Simulation summary

| compound | space group | case | theory | remark | result |
|---|---|---|---|---|---|
| reaction Al(iPr-amd)(C2H5)2* → Al(iPr-amd)(C2H5)* + C2H5* on Al-terminated NiAl(100) | - | iPr-amd: N,N'-diisopropylacetamidinate | rev-vdW-DF2 | - | r(Al···C) of the scissile bond in the transition structure 3.56 Å; transition-state imaginary-mode wavenumber with immobile slab atoms, sign dropped 25 cm-1; zero-point energy correction to the forward activation energy -0.04 eV |
| acetylacetone (enol) adsorbed on bare 4H-SiC(11-20) | - | coverage 0.93 per nm², reacted: split into C5H7O2 (on C and Si) and H (on C), 1 O-H bond opened and 1 C-C bond formed | r2SCAN+rVV10 | this method missed its lab check; other products may be lower | reactive chemisorption energy, gas-phase reference (negative = exothermic) -5.28 eV |
| Ta4N3 | I4/mmm, #139 | Ru interstitial defect, vacancy-ordered B1 superstructure | r2SCAN | - | Ru Bader charge -1.42 e; Ru magnetic moment 0 Bohr magnetons; defect relaxation volume 16.7 Å3; nearest Ru–Ta separation 2.30 Å |
| H3O⁺-assisted cleavage of the Ge–O bond by HF in water for the Ge(SiH3)3-OH cluster model of SiGe | - | with 3 extra water molecules treated explicitly, 1 mol L⁻¹ preassembled etchant, via an associative pathway | PBE0-D3(BJ)/SMD//B3LYP-D4 | this method missed its lab check | G(reactant complex) − G(separated reactants) at 25 °C 5.6 kJ mol⁻¹; free energy of the adduct intermediate relative to the isolated reactants at 25 °C 19.0 kJ mol⁻¹; Gibbs energy ΔG of the post-reactive complex relative to the reactants at infinite separation (25 °C) 4.2 kJ mol⁻¹ |
| cubic BN | - | Hf interstitial defect, at the global minimum of its migration energy profile | r2SCAN | not checked against measurements | relaxation volume (charge state +2, electron reservoir at the VBM) 27.2 Å3; ΔV_rel (q = +2, EF = EC) 28.3 Å3 |
| wurtzite ZnO | P63mc | Mn on Zn's site, charge 0, spin 5/2, about C3v symmetry, nucleus: O with 3 Zn at 1.96 to 1.97 Å and 1 Mn at 2.04 Å, 2.04 Å from the atom with the most spin | PBEsol on HSE06 geometries | - | ¹⁷O isotropic hyperfine coupling constant -7.32 MHz; axial component of the ¹⁷O hyperfine tensor, (A∥ − A_iso)/2 -0.64 MHz; e²qQ/h for ¹⁷O 1.29 MHz; net spin within the atom's Voronoi cell 0.092 electrons |
| Cu/Mo(211) (single adatom) | - | - | PBEsol | the same calculation in r2SCAN+rVV10 missed its lab check on barriers | minimum activation energy for surface diffusion by hopping 0.324 eV; Ea for hopping along the second-fastest diffusion direction 1.113 eV; energy barrier for the exchange mechanism with a surface atom 1.655 eV |
| shorted parallel-plate capacitor made of (0001)-oriented WZ GaN and (111)-oriented, vanadium-terminated VN electrodes | - | thickness 8 cation planes, NaCl-type VN strained to the film, monodomain | r2SCAN+rVV10 | not checked against measurements | average out-of-plane polar off-centering of cations relative to anions in the bulk 0.64 Å |
| Ru | P63/mmc, #194 | random substitution of ruthenium by bromine, concentration of 6.2 per 100 host sites | PBEsol | - | minimum interatomic distance r_min for Br-Br pairs 2.94 Å; shortest Br–Ru distance 2.46 Å; minimum interatomic distance r_min for Ru-Ru pairs 2.52 Å |
| Ta5N6 | P63/mcm, #193 | Os dopant on a N site | r2SCAN | not checked against measurements; the ideal crystal is unstable in this method | solution energy of Os relative to bulk Os and N2 5.43 eV |
| tetragonal (P42/nmc) Hf0.5Zr0.5O2 with N on 1.56% of the anion sites and F on 1.56% of the anion sites | - | stress-free, one quasi-random Hf16Zr16O62NF cell | HSE06 on r2SCAN+rVV10 geometries | not checked against measurements | calculated Eg (counting any defect levels) 5.38 eV |
| zincblende GaAs | - | pair made of an O dopant on an As site and a Si dopant on a Ga site, charge -1, spin 1/2, about Cs symmetry, nucleus: As with 4 Ga at 2.43 to 2.53 Å, 2.53 Å from the atom with the most spin, mean of 2 alike | PBEsol on HSE06 geometries | this charge is never the stable one; not a gapped ground state in this method; the isotropic part lacks core polarization; in a test radical the isotropic part was over 25% off the all-electron value | isotropic part of the ⁷⁵As hyperfine interaction 80.7 MHz; axial hyperfine interaction parameter b for ⁷⁵As (where A∥ = a + 2b) 7.45 MHz |
| hydroxylated α-Al2O3(0001), with 15.3 bridging OH per nm² | - | C atom (bonded to 3 H and C) of intact adsorbed AlH3(NEtMe2), coverage 0.73 per nm² | r2SCAN ΔSCF on r2SCAN+rVV10 geometries | its lab check passed, but had no case like this | C 1s binding energy (referenced to the vacuum level of the adsorbate-free surface, calibrated to one measured line) 289.93 eV |
| the reaction Si3H8* → SiH3SiH2SiH2* + H* on Si-terminated Mo3Si(110) precovered with 3.7 N(CH3)2 per nm² | - | 1.35 nm² cell | rev-vdW-DF2 | the layer rearranges into a higher form than its reference, and a lower one may exist; the search may have missed a lower arrangement of the layer | r(Si···H) of the scissile bond in the transition structure 1.64 Å; transition-state imaginary-mode wavenumber with immobile slab atoms, sign dropped 170 cm-1; Bader charge on the adsorbate in the transition state (net) -0.77 e; zero-point energy correction to the forward activation energy -0.05 eV |
| rhombohedral LaAlO3 | R-3c | Ca on La's site next to Mg on Al's site, charge 0, atom: Mg with 6 O at 1.96 to 2.14 Å, part of the defect | HSE06 ΔSCF on r2SCAN geometries | such values missed their lab check, which had only other elements; the frozen core may make Mg's shifts 10 to 20% too large | Mg 2p BE shift referenced to the magnesium-on-aluminum defect with charge -1 0.45 eV |
| the reaction SiN(CH3)2* → N(CH3)2* + Si* on Ru/Si-terminated CsCl-type RuSi(110) precovered with 6.2 C per nm² | - | 0.97 nm² cell | optB88-vdW//rev-vdW-DF2 | the same calculation in rev-vdW-DF2 missed its lab check on clean surfaces' barriers; the surface itself rearranges; the saddle has no imaginary mode on a rigid slab; the layer rearranges into a higher form than its reference, and a lower one may exist; may include a further rebuilding of the surface; the barrier may be too low, as DFT didn't follow the whole path; the saddle is mainly another motion than the bond's breaking | Ea,rev (from separately adsorbed products) 1.58 eV |
| the transition state of the gas-phase protolysis RhCl3 + CH3SH → Rh(CH3S)Cl2 + HCl | - | triplet path | ωB97X-D3(BJ) | - | r(H–Cl) for the bond being formed 1.42 Å; MBO(H···Cl) for the bond being formed 0.65 |
| amorphous In-Zn oxide (In:Zn = 1:2) | - | O atom (bonded to 2 In and 2 Zn; 3.29 Å from the defect) at an O vacancy (charge 0; the missing O was bonded to 3 Zn; nearest metals Zn at 1.5 Å, Zn at 1.7 Å, Zn at 1.7 Å, Zn at 2.9 Å and Zn at 3.2 Å) | r2SCAN | not checked against measurements; a learned potential made the glass; with the core hole its sign may differ | initial-state O 1s core-level shift (CLS) from the mean O binding energy in the defect-free film 0.15 eV; initial-state chemical shift of the O 1s XPS binding energy from the same atom's defect-free value -0.17 eV |
| gaseous IrO(hfac)(CO)2 | - | hfac: hexafluoroacetylacetonate | ωB97M-V//ωB97X-D3(BJ) | - | triplet energy relative to the singlet state 39.0 kJ mol⁻¹ |
| Ga-site-doped InGaZnO4 (R3m, Ta/(Ta + Ga) = 4 at.%, N_Ta = 4.9×10²⁰ cm⁻³) | - | Ga/Zn layer-ordered crystal, periodic neutral dopants, pristine r2SCAN cell, no SOC | r2SCAN | the same calculation in HSE06 missed its lab check | calculated bandgap shift upon doping, measured between the host-like band edges -0.008 eV |
| interstitial O near the interface of Al2O3 on GaN(0001) | - | 0.1 Å into the amorphous Al2O3 from interface 2, the N face, (000-1), of GaN against Al2O3, bonded to 3 Al at charge 0, bonded to 3 Al at charge -2, Fermi level at the VBM of GaN, against O2 molecules | HISS | one site in one model; the defect moves or rebonds away from this site; not checked against measurements | defect formation energy in charge state 0 0.35 eV |
| bare AlN(10-10) surface | - | ordered monolayer of the phosphonic acid C12H27O3P (R-PO(OH)2 → RPO3H* + H*, R = dodecyl, H* on a surface anion), surface density 3.24 molecules per nm², 1 in each cell | rev-vdW-DF2 | this kind of calculation missed its lab check; such changes were mostly too negative; protons moved, so the layer isn't quite the equation's product | work function change upon coating (vacuum level shift, no band bending) 0.61 eV |
| orthorhombic antipolar ZrO2 (space group No. 61, Pbca) containing gallium on 6.25% of its cation sites and charge-balancing oxygen vacancies on 1.56% of its O sites | - | in-plane lattice fixed to the polar phase's (001) plane at -2% biaxial strain, most stable orientation of this phase, one Zr30Ga2O63 special quasirandom structure | r2SCAN+rVV10 | not checked against measurements | total energy relative to the ferroelectric orthorhombic (Pca2_1) film -22.9 meV per formula unit |
| zero-bias MIM junction of FE ZrO2(001) (Pca2_1) with W(110) on both sides | - | 8 cation planes thick, bcc W strained to fit the film, abrupt single-domain model, polarization counted from cubic fluorite, with 1 O removed for each outermost cation at its top interface, polarized toward the top interface, at the interface that the polarization points toward | r2SCAN+rVV10 | not checked against measurements; the film reconstructed here | Zr(film)–W(electrode) contacts per unit interface area 32.5 per nm²; shortest distance from a film zirconium atom to an electrode tungsten atom 2.67 Å; avg. contact length, film Zr to electrode W 3.26 Å |